crystal; symmetry; case; functional; remark; result
Cd5S4Se; I-4, no. 82; (100) face, 9.3 Å film; HISS+SOC; -; valence band maximum below the vacuum level 6.73 eV
CuGeP2; -; film with its surfaces parallel to the (110) planes, about 8 Å thick (on the ordered crystal's own axes), with As for the outermost P; r2SCAN; -; density of states within about 0.2 eV of the Fermi energy 0.296 states/eV per atom
MnCu4ZnAl2; P4/mmm, no. 123; neutral aluminum on the manganese site, 32-atom cell; EV93; -; "density of states within about 0.4 eV of the Fermi energy 0.343 states/eV per atom; spin polarisation in the vicinity of the Fermi level -19.31 %; net spin magnetization integrated over the cell 9.905 μ_B; largest on-site spin moment 3.285 μ_B"
Ti5NiGa4; P4/mmm, no. 123; (110) face, 5.9 Å film; r²SCAN+rVV10; doubtful: it includes the strain energy of another functional's geometry; surface formation energy 1.92 J m-2